Calculated properties

B on Be's site next to F on O's site in wurtzite BeO [P63mc] was studied in PBE0 (remark: B_Be–F_O(-3) can rearrange into a lower defect; B_Be–F_O can rearrange into a lower defect), where its binding energy for B_{Be}^2- + F_{O}^1- → (B_{Be}-F_{O})^3- (energy released on pairing) equals 2.76 eV. Within r²SCAN, Nb on Zr's site next to a vacancy of Zr in monoclinic ZrO2 [P21/c] (remark: the host may rearrange around Nb_Zr–v_Zr(0); the host may rearrange around v_Zr(-1); v_Zr can rearrange into a lower defect) is found to have a binding energy for Nb_{Zr}^1+ + V_{Zr}^1- → (Nb_{Zr}-V_{Zr})^0 (energy released on pairing) of 0.53 eV. The complex formed by Al-site Mg and O-site N (Mg_{Al}–N_{O}) in alpha-aluminum(III) oxide was studied in PBE0 (remark: Mg_Al–N_O(+4) can rearrange into a lower defect; Mg_Al–N_O(+4) may not be converged), where its binding energy for Mg_{Al}^1+ + N_{O}^3+ → (Mg_{Al}-N_{O})^4+ (energy released on pairing) equals 1.88 eV. Within HSE06, the complex formed by O-site F and In-site Mo (F_{O}–Mo_{In}) in bixbyite diindium trioxide is found to have a binding energy for Fermi level at the host's own trapped hole's level (energy released on pairing) of -1.13 eV, a binding energy for Fermi energy at mid-gap (energy released on pairing) of -1.13 eV, a binding energy for Fermi energy at the conduction band edge (energy released on pairing) of -0.48 eV and a binding energy for neutral pair from neutral constituents (energy released on pairing) of -0.48 eV. Within HSE06, the complex formed by O-site C and O-site N (C_{O}–N_{O}) in baddeleyite-type hafnium(IV) oxide (remark: C_O–N_O(+7) may not be converged; the host may rearrange around C_O(+6); C_O(+6) may not be converged; the host may rearrange around N_O(+6); N_O(+6) may not be converged; a level of C_O–N_O may be missing) is found to have a binding energy for Fermi level at the host's own trapped hole's level (energy released on pairing) of -4.22 eV. Al on Si's site next to As on Si's site in alpha-quartz SiO2 [P3221] was studied in HSE06, where its binding energy for Al_{Si}^0 + As_{Si}^1+ → (Al_{Si}-As_{Si})^1+ (energy released on pairing) equals 0.45 eV, its binding energy for Al_{Si}^1- + As_{Si}^1+ → (Al_{Si}-As_{Si})^0 (energy released on pairing) equals 1.33 eV and its binding energy for Al_{Si}^1- + As_{Si}^1- → (Al_{Si}-As_{Si})^2- (energy released on pairing) equals -0.92 eV. Mn on Ga's site next to O on N's site in wurtzite GaN [P63mc] was studied in HSE06, where its binding energy for Fermi energy at the valence band edge (energy released on pairing) equals -0.66 eV, its binding energy for Fermi energy at mid-gap (energy released on pairing) equals 0.91 eV, its binding energy for Fermi energy at the conduction band edge (energy released on pairing) equals 0.91 eV and its binding energy for neutral pair from neutral constituents (energy released on pairing) equals 2.51 eV. Within HSE06, the complex formed by Si-site Sb and the Si vacancy (Sb_{Si}–V_{Si}) in zinc-blende Si0.5Ge0.5 (modeled as an ordered alloy) (remark: Sb_Si–v_Si(-2) can rearrange into a lower defect; Sb_Si–v_Si can rearrange into a lower defect) is found to have a binding energy for Sb_{Si}^1+ + V_{Si}^3- → (Sb_{Si}-V_{Si})^2- (energy released on pairing) of 1.10 eV.